crystal, symmetry, theory, atomic volume [Å3/atom]
RuCoAl2, I41/amd, PBEsol, 12.3